ScMg3Rh4 (R-3m, No. 166) | DFT (r2SCAN) | reflectance at 450 nm: 49 % | reflectance at 550 nm: 53 % | reflectance at 633 nm: 56 % | reflectance at 650 nm: 57 %
UIr2 (Fd-3m) | DFT (r2SCAN) | reflectance at 450 nm: 60 % | reflectance at 550 nm: 63 % | reflectance at 633 nm: 63 % | reflectance at 650 nm: 63 %
LaNi4Ga (Cmmm, No. 65) | DFT (r2SCAN) | reflectance at 450 nm: 53 % | reflectance at 550 nm: 61 % | reflectance at 633 nm: 62 % | reflectance at 650 nm: 63 %
Mg2AgAu (P4/mmm) | DFT (r2SCAN) | reflectance at 450 nm: 81 % | reflectance at 550 nm: 85 % | reflectance at 633 nm: 85 % | reflectance at 650 nm: 85 %
Au2SnTe3 (P-3m1, No. 164) | r2SCAN+rVV10 | reflectance at 450 nm: 70 % | reflectance at 550 nm: 72 % | reflectance at 633 nm: 76 % | reflectance at 650 nm: 76 %
Sc2MgFe (P4/mmm) | DFT (r2SCAN) | reflectance at 450 nm: 54 % | reflectance at 550 nm: 55 % | reflectance at 633 nm: 53 % | reflectance at 650 nm: 53 %
TiNiRuRh (Pmmm, No. 47) | DFT (r2SCAN) | reflectance at 450 nm: 66 % | reflectance at 550 nm: 67 % | reflectance at 633 nm: 64 % | reflectance at 650 nm: 64 %
SrMgPt2Ga4 (Amm2, No. 38) | DFT (r2SCAN) | reflectance at 450 nm: 54 % | reflectance at 550 nm: 58 % | reflectance at 633 nm: 63 % | reflectance at 650 nm: 63 %
Mg5Au4Zn2 (C2/m, No. 12) | DFT (r2SCAN) | reflectance at 450 nm: 73 % | reflectance at 550 nm: 71 % | reflectance at 633 nm: 70 % | reflectance at 650 nm: 70 %
CaCo2PtSi2 (Imma, No. 74) | DFT (r2SCAN) | reflectance at 450 nm: 45 % | reflectance at 550 nm: 48 % | reflectance at 633 nm: 50 % | reflectance at 650 nm: 51 %
Ca3Ni2Sn3 (Cmcm) | DFT (r2SCAN) | reflectance at 450 nm: 45 % | reflectance at 550 nm: 50 % | reflectance at 633 nm: 50 % | reflectance at 650 nm: 50 %
Rb3Pb2CeS6 (C2/m, No. 12) | r2SCAN+rVV10 | reflectance at 450 nm: 20 % | reflectance at 550 nm: 19 % | reflectance at 633 nm: 22 % | reflectance at 650 nm: 21 %
SrPd4In6 (I-42m, No. 121) | DFT (r2SCAN) | reflectance at 450 nm: 58 % | reflectance at 550 nm: 61 % | reflectance at 633 nm: 56 % | reflectance at 650 nm: 55 %
Ca2Pt2Si (C2/c, No. 15) | DFT (r2SCAN) | reflectance at 450 nm: 48 % | reflectance at 550 nm: 50 % | reflectance at 633 nm: 53 % | reflectance at 650 nm: 53 %
YbRhIn5 (P4/mmm) | DFT (r2SCAN) | reflectance at 450 nm: 63 % | reflectance at 550 nm: 61 % | reflectance at 633 nm: 64 % | reflectance at 650 nm: 64 %
HfNbAg2Ge4 (P4mm, No. 99) | DFT (r2SCAN) | reflectance at 450 nm: 55 % | reflectance at 550 nm: 60 % | reflectance at 633 nm: 60 % | reflectance at 650 nm: 60 %